Crystal & Case & Method & Density of states within about 0.2 eV of the Fermi level [states/eV per atom] \\
\hline
PtPd$_8$Sn$_2$ & (001) slab, slab thickness of about 12 Å, surface indexed in the ordered cell & r2SCAN & 0.544 \\